Computed values

BiMgSrF (space group P4/nmm)
functional: r2SCAN+rVV10
rms displacement at 298 K (F, c): 0.116 Å
rms displacement at 298 K (F, perpendicular to c): 0.115 Å

BaTeSe (space group Cc)
functional: r2SCAN+rVV10
rms displacement at 298 K (Se, a): 0.162 Å
rms displacement at 298 K (Se, b): 0.130 Å
rms displacement at 298 K (Se, c): 0.151 Å

Bi2AcK3S6 (space group C2/m)
functional: r2SCAN+rVV10
rms displacement at 298 K (Ac, a): 0.095 Å
rms displacement at 298 K (Ac, b): 0.093 Å
rms displacement at 298 K (Ac, c): 0.105 Å
rms displacement at 298 K (S, a): 0.110 Å
rms displacement at 298 K (S, b): 0.110 Å
rms displacement at 298 K (S, c): 0.106 Å

CsPO2N2H4 (space group P4_32_12)
functional: r2SCAN
rms displacement at 298 K (Cs, c): 0.160 Å
rms displacement at 298 K (Cs, perpendicular to c): 0.140 Å
rms displacement at 298 K (P, c): 0.124 Å
rms displacement at 298 K (P, perpendicular to c): 0.119 Å
rms displacement at 298 K (O, c): 0.162 Å
rms displacement at 298 K (O, perpendicular to c): 0.143 Å

Ba2GeSe2S2 (space group P2_1/m)
functional: r2SCAN+rVV10
rms displacement at 298 K (Ba, a): 0.122 Å
rms displacement at 298 K (Ba, b): 0.121 Å
rms displacement at 298 K (Ba, c): 0.105 Å
rms displacement at 298 K (Ge, a): 0.103 Å
rms displacement at 298 K (Ge, b): 0.100 Å
rms displacement at 298 K (Ge, c): 0.104 Å

Y2ZnO4 (space group C2/m)
functional: r2SCAN
rms displacement at 298 K (O, a): 0.074 Å
rms displacement at 298 K (O, b): 0.085 Å
rms displacement at 298 K (O, c): 0.076 Å

Zr4O5N2 (space group I4cm)
functional: r2SCAN
rms displacement at 298 K (Zr, c): 0.057 Å
rms displacement at 298 K (Zr, perpendicular to c): 0.056 Å
rms displacement at 298 K (O, c): 0.068 Å
rms displacement at 298 K (O, perpendicular to c): 0.070 Å
rms displacement at 298 K (N, c): 0.063 Å
rms displacement at 298 K (N, perpendicular to c): 0.063 Å

Zr3O (space group R-3c)
functional: r2SCAN
rms displacement at 298 K (Zr, c): 0.066 Å
rms displacement at 298 K (Zr, perpendicular to c): 0.067 Å
rms displacement at 298 K (O, c): 0.070 Å
rms displacement at 298 K (O, perpendicular to c): 0.072 Å

Ta7BiO19 (space group P-6c2)
functional: r2SCAN
rms displacement at 298 K (Bi, c): 0.121 Å
rms displacement at 298 K (Bi, perpendicular to c): 0.097 Å
rms displacement at 298 K (Ta, c): 0.060 Å
rms displacement at 298 K (Ta, perpendicular to c): 0.072 Å
rms displacement at 298 K (O, c): 0.083 Å
rms displacement at 298 K (O, perpendicular to c): 0.088 Å

SrYAgTe2Se (space group Cmcm)
functional: r2SCAN+rVV10
rms displacement at 298 K (Ag, a): 0.136 Å
rms displacement at 298 K (Ag, b): 0.126 Å
rms displacement at 298 K (Ag, c): 0.123 Å
rms displacement at 298 K (Sr, a): 0.105 Å
rms displacement at 298 K (Sr, b): 0.117 Å
rms displacement at 298 K (Sr, c): 0.127 Å

Na2Cd(SO4)2·4H2O (space group P21/c)
functional: r2SCAN
rms displacement at 298 K (O, a): 0.132 Å
rms displacement at 298 K (O, b): 0.144 Å
rms displacement at 298 K (O, c): 0.140 Å

Cr2Te2BrCl (space group Pmm2)
functional: r2SCAN+rVV10
rms displacement at 298 K (Br, a): 0.101 Å
rms displacement at 298 K (Br, b): 0.157 Å
rms displacement at 298 K (Br, c): 0.102 Å
rms displacement at 298 K (Cl, a): 0.104 Å
rms displacement at 298 K (Cl, b): 0.147 Å
rms displacement at 298 K (Cl, c): 0.107 Å